optB88-vdW//rev-vdW-DF2 predicts that RuH(PF₃)* → RuH* + PF₃* on Al/Ru-terminated RuAl(110) (remark: this method puts whole depositions too far uphill; a ligand is bound by another atom than usual) has a reaction energy at infinite separation of the adsorbed species of 0.09 eV. r2SCAN meta-GGA gives B at the Ga position next to F at an interstitial site in wurtzite GaN (charge -1, C3v symmetry, local vibrational mode: the 2nd highest of 7) a fraction of the mode's kinetic energy on one N atom 2.16 Å from the defect F atom of 0.27, a fractional contribution of the defect's fluorine atom to the kinetic energy of the mode of 0.16, a proportion of the vibrational mode's kinetic energy carried by an N neighbour 1.63 Å away from the B of the defect (greater share of 2 such neighbours) of 0.12, a fraction of the mode's kinetic energy on one N atom 1.62 Å from the defect B atom of 0.12, a fraction of the mode's kinetic energy on an N atom 1.63 Å from the defect's B (smaller fraction of 2 such atoms) of 0.11 and a fractional contribution of the defect's boron atom to the kinetic energy of the mode of 0.10. DFT (PBEsol) predicts that the band of the antisymmetric N-C stretch of CH2 bonded to C and N (mixed with the rock of CH3 bonded to C; one mode per cell) at the reacting site before the step O-H* + O-SiH2(NEt2)* → (O)2SiH2* + HNEt2 (earlier: SiH2(NEt2)2 binds at O-H and loses NEt2 as HNEt2) on amorphous InGaZnO4 with 6.9 OH per nm² (1.2 nm² cell) (remark: one small patch, and a learned potential made the glass) has a mean bond distance of the stretching bonds of 1.470 angstrom. r2SCAN+rVV10 on rescaled r2SCAN geometries predicts that phosphorus trapped by the niobium vacancy in tetragonal NbAl₃ [I4/mmm] (P adjacent to 8 Al, relative to the defect-free crystal and gas-phase P2, pure Nb as reservoir for the removed Nb) (remark: not checked against measurements) has an energy of solution ΔE_sol (ZPE not included) of 2.09 eV and a zero-point-corrected dissolution energy (zero-point term from r²SCAN) of 2.12 eV. HSE06 + transition-state theory with a kT/h prefactor gives an O vacancy near the SiO₂/Si₀.₇₅Ge₀.₂₅(001) interface, with Si₀.₇₅Ge₀.₂₅ strained to Si (5.7 Å into the amorphous SiO2 from interface 1, total charge 0, reaction: Si-Si + NH3 → Si-NH2 + H-Si) (remark: one path at one site in one model; an end point may not be fully relaxed; may include a change elsewhere in the stack; not checked against measurements) a log10 of the reverse-reaction rate per second with zero-point vibrational energy correction, 125 °C of -16.0 and a log10 of the reverse-reaction rate per second with zero-point vibrational energy correction, 400 °C of -3.9. PBEsol ΔSCF on r2SCAN+rVV10 geometries gives a C atom (bonded to 2 H, C and I) of intact adsorbed EtI on hydroxylated (-111) surface of monoclinic ZrO₂ with 4.5 bridging OH groups per nm² (adsorption density 0.75 nm⁻²) (remark: not checked against measurements) a core-level C 1s binding-energy shift (relative to C bonded to 2 H, C and I in gaseous EtI) of -1.05 eV. r2SCAN with semicore states predicts that a Zn atom (bonded to 4 O at 1.88 to 2.07 Å) in amorphous oxide of In and Zn in the atomic ratio 1:2 (pristine, quenched model 4) (remark: such values missed their lab check; a learned potential made the glass) has a C_Q (e²qQ/h) of ⁶⁷Zn of 32.5 MHz. r2SCAN meta-GGA predicts that Al at the Zn position next to Sn at the Zn position in wurtzite ZnO (charge +1, Cs symmetry, local vibrational mode: the highest of 7, mainly a stretch of O-Al) (remark: the structure may be metastable in r2SCAN) has a fraction of the mode's kinetic energy on one O atom 1.76 Å from the defect Al atom of 0.63, a fractional contribution of the defect's aluminum atom to the kinetic energy of the mode of 0.30 and an angle between the c axis and the displacement of the defect Al atom of 25 degrees. rev-vdW-DF2 predicts that an ordered monolayer of the phosphonic acid C12H27O3P (R-PO(OH)2 → RPO3H* + ½ H2, R = dodecyl) on pristine (110) facet of Cu (remark: this kind of calculation missed its lab check) has a surface coverage that minimizes the energy per molecule (out of 3.19, 3.72 and 4.46) of 4.46 molecules/nm². HSE06 ΔSCF on r2SCAN+rVV10 geometries predicts that a C atom (bonded to 3 H and N; C-N 1.44 Å; one of 2 alike) of intact adsorbed Hf(NMe2)4 on MgO(111) (hydroxylated, bridging OH: 13.1 nm⁻²) (adsorption density 1.09 nm⁻²) (remark: its lab check passed, but had no case like this) has a binding energy Eb of the carbon 1s level with respect to the vacuum level of the surface without adsorbates (calibrated to one measured line) of 288.51 eV. harmonic transition-state theory on RPBE//rev-vdW-DF2 gives Al(CH₃CH(CH₂)CH₃)2(Cp)(a) → Al(CH₃CH(CH₂)CH₃)(Cp)(a) + CH₃CH(CH₂)CH₃(a) on aluminum-terminated NiAl(100) (remark: a bond is so stretched that an adsorbate may be little more than its pieces; an adsorbate's ring lies on the surface, and has nearly left its metal) a log10 of the forward rate constant in s⁻¹ at 200 °C of 2.7, a log10 of the forward rate constant in s⁻¹ at 300 °C of 4.4 and a log10 of the forward rate constant in s⁻¹ at 400 °C of 5.5. RPBE//rev-vdW-DF2 gives the surface reaction SiI₂N(C(CH₃)(NCH₃))(CH₃)(ads) → Me-amd(ads) + SiI₂(ads) on CoSi₂(110) (Co/Si termination) (Me-amd: N,N'-dimethylacetamidinate) (remark: not checked against measurements; an adsorbate has partly split) a reaction energy at infinite separation of the adsorbed species of -0.34 eV. PBEsol on HSE06 geometries gives Ge on In's site next to Mg on In's site in bixbyite In2O3 [Ia-3] (charge +1, spin 1/2, on the In site with 6 O at a mean 2.18 Å and the In site with 6 O at a mean 2.19 Å, about C1 symmetry, nucleus: In with 6 O at 2.14 to 2.27 Å, 4.59 Å from the atom with the most spin) (remark: a lower, rearranged state exists) a quadrupolar coupling constant CQ of ¹¹⁵In of 102 MHz and a net spin within the atom's Voronoi cell of 0.004 electrons. r2SCAN+rVV10//rev-vdW-DF2 gives the reaction MoH2Cp2* → MoH2(cyclo[CCHCHCHCH])(Cp)* + H* on Mo(110) precovered with 4.6 H per nm² (1.75 nm² surface supercell) (remark: the same calculation in rev-vdW-DF2 missed its lab check on clean surfaces' barriers; an adsorbate's ring lies on the surface, and has nearly left its metal) a forward activation barrier from the adsorbed reactant of 0.93 eV. DD-PBE0 on HSE06 geometries gives In at the Ga position next to Li at the Ga position in beta-Ga₂O₃ [C2/m] (charge -1, spin 1/2, on the Ga site with 4 O at a mean 1.84 Å and the Ga site with 6 O at a mean 2.00 Å, about C1 symmetry, nucleus: Ga with 6 O at 1.92 to 2.07 Å, 1.98 Å from the atom with the most spin) (remark: the sign means little, as η is near 1) a CQ(⁶⁹Ga) of -5.12 MHz. rev-vdW-DF2 gives the band of the antisymmetric C-H stretch of CH3 bonded to N (2 modes per cell) at the reacting site after the step SiMe3(NMe2) → SiMe3* + NMe2* on clean Ge(100)-p(2×2) with buckled dimers (1.3 nm² supercell) (remark: not checked against measurements; the product may have lower forms) an IIR per cell (E ⊥ surface) of 7.0 km/mol. r2SCAN+rVV10 gives indium-doped zinc blende ZnO, 12.5% of cation sites, with vacancy compensation on 6.25% of cation sites (unstressed, disorder represented by a single Zn₃₉In₆O₄₈ quasirandom cell) (remark: not checked against measurements) a relative energy (wurtzite phase = 0) of 24.1 meV per formula unit. r2SCAN with semicore states gives a Ga atom (bonded to 4 O at 1.80 to 1.88 Å) (the higher in coupling of 2 such) in amorphous oxide of Ga and Zn in the atomic ratio 1:1 (pristine, quenched model 7) (remark: such values missed their lab check; a learned potential made the glass) a ⁷¹Ga NMR quadrupolar coupling parameter C_Q of 13.5 MHz. transition-state theory on r2SCAN+rVV10 predicts that a lone Mo adatom on the In-alloyed Al(111) surface, with In in 25% of top-layer sites (remark: not checked against measurements; the adatom is metastable, as it's lower once it enters or rearranges the surface; functionals disagree on its spin; the added element's arrangement is assumed; the prefactor is assumed, and may be tenfold off) has a rate per path of the adatom exchange mechanism with a surface-layer atom at 25 °C of 2.6 s⁻¹, a rate per path of the adatom exchange mechanism with a surface-layer atom at 100 °C of 1000 s⁻¹, a rate per path of the adatom exchange mechanism with a surface-layer atom at 250 °C of 970000 s⁻¹ and a rate per path of the adatom exchange mechanism with a surface-layer atom at 400 °C of 4.6e+07 s⁻¹. LAK ΔSCF on r2SCAN geometries predicts that an O atom (neighbours In at 2.09 Å (which has 5 O), In at 2.15 Å (6 O), In at 2.15 Å (6 O); 3.99 Å from the defect) at interstitial H (charge -1; as H on metal; nearest metals Ga at 1.6 Å, Ga at 2.9 Å, In at 2.9 Å, In at 3.0 Å and Ga at 3.2 Å) in amorphous oxide of In and Ga in the atomic ratio 3:1 (remark: not checked against measurements; a learned potential made the glass; usually not the lowest form at this charge; without the cell's charged background, about 0.2 eV higher per unit of positive charge) has a ΔBE(O 1s) relative to the O mean in the defect-free film of -0.52 eV. r2SCAN meta-GGA predicts that an In atom (bonded to 6 O; to 5 O without the defect; 3.27 Å from the defect) at an O vacancy holding one H (charge -1; as H on metal; the missing O was bonded to 1 In and 2 Ga; nearest metals Ga at 1.5 Å, In at 1.6 Å, Ga at 2.3 Å, Ga at 3.3 Å and In at 3.4 Å) in amorphous In-Ga oxide (In:Ga = 1:2) (remark: such values missed their lab check, which had only other elements; a learned potential made the glass; metals trap two of the electrons, and in HSE06 such forms are almost never as stable as charge +1) has a C_Q (e²qQ/h) of ¹¹⁵In of -381 MHz and an asymmetry parameter η of the electric field gradient tensor of 0.77. harmonic transition-state theory on RPBE//rev-vdW-DF2 predicts that the reaction N2H4* → 2 NH2* on Rh(211) precovered with 1.7 (MeCp) per nm² (1.78 nm² surface supercell) (remark: the layer has a lower arrangement that the search missed) has a log10 of the forward rate constant in s⁻¹ at 200 °C of 7.4, a log10 of the forward rate constant in s⁻¹ at 300 °C of 8.4, a log10 of the forward rate constant in s⁻¹ at 400 °C of 9.1 and a base-10 logarithm of the per-site reverse rate constant in s⁻¹ at 300 °C and unit coverages of -12.1. r2SCAN meta-GGA gives an O atom (bonded to 1 In, 1 Ga and 1 Zn; 3.11 Å from the defect) at an O vacancy holding one H (charge +1; as H on metal; the missing O was bonded to 2 In, 1 Ga and 1 Zn; nearest metals Ga at 2.1 Å, In at 2.2 Å, Zn at 2.3 Å, In at 2.9 Å and Ga at 3.5 Å) in amorphous In-Ga-Zn oxide (In:Ga:Zn = 2:3:1) (remark: not checked against measurements; a learned potential made the glass; without the cell's charged background, about 0.2 eV higher per unit of positive charge; with the core hole its sign may differ) an O 1s XPS binding energy shift (initial-state approximation) referenced to the mean of all O sites in the defect-free film of -0.97 eV and an initial-state ΔBE(O 1s) vs. the same atom without the defect of 0.03 eV. LAK on r2SCAN geometries gives an O atom (bonded to 1 In, 2 Ga and 1 Zn; 3.88 Å from the defect) at an O vacancy with one H 2.4 Å away (charge -1; as H on metal; the missing O was bonded to 3 Ga; the metals nearest to the vacant site are Ga at 1.4 Å, Zn at 2.0 Å, Ga at 2.3 Å, Zn at 3.0 Å and Ga at 3.2 Å) in a-InGaZnO (In:Ga:Zn = 1:2:1) (remark: such values missed their lab check; a learned potential made the glass; metals trap two of the electrons, and in HSE06 such forms are almost never as stable as charge +1) a C_Q(¹⁷O) of 1.91 MHz.